Computed values

compound  space group  case  method  remark  result
O-site vacancy in amorphous quaternary In–Ga–Zn–O, In:Ga:Zn = 1:2:1  -  model 7 (171 atoms/cell)  HSE06  a learned potential made the glass; not checked against measurements; the RPA puts such levels lower in energy  (+2/0) charge transition level below the conduction band minimum, between the most stable site of each charge state -0.15 eV
organosilicate glass (SiCOH) with one methyl group to three Si (modelled as Si30C10O55H30)  -  reaction Si-CH3 + NH3 → Si-NH2 + CH4 of one molecule with one Si-CH3 bond, at one 1.83 Å bond picked for a low product, with the attacked Si bonded to 3 O and 1 C, and the leaving C to 3 H and 1 Si at angles of 109°, 112° and 113° to the bond  PBE0-D3(BJ) on r2SCAN+rVV10 geometries  the glass is a bond-switching model  computed Γ-point band gap of the cell before the molecule is introduced 7.95 eV; computed Γ-point band gap of the supercell in the pre-reaction complex 7.02 eV; computed gamma-point energy gap of the simulation cell at the TS geometry 6.00 eV; computed band gap E_g of the simulation cell (Γ point, product) 6.89 eV
α-quartz silica  -  substitutional gallium impurity at the silicon site adjacent to a substitutional nitrogen impurity at the oxygen site (Ga_Si–N_O), charge +1, spin 1/2, about C1 symmetry, nucleus: Si with 3 O at 1.59 to 1.63 Å and 1 N at 1.82 Å, 1.82 Å from the atom with the most spin  HSE06  the isotropic part lacks core polarization  isotropic ²⁹Si hyperfine parameter A_iso 17.9 MHz; ²⁹Si dipolar hyperfine coupling T (A∥ = a_iso + 2T) -1.16 MHz
Ru  P63/mmc  free-standing 0.85 nm thick (0001) film, 4 atomic layers, 300 K, current along [1-100]  PBEsol + non-self-consistent spin-orbit coupling on rescaled r2SCAN geometries  not checked against measurements  conductance per unit width in the ballistic limit 19.8 G₀/nm; Sharvin conductance per unit area 1.81 ×10¹⁵ S/m²; specific ballistic conductance (G/A) divided by its bulk value 1.29; σ/σ_bulk in the constant relaxation time approximation with τ = τ_bulk 0.984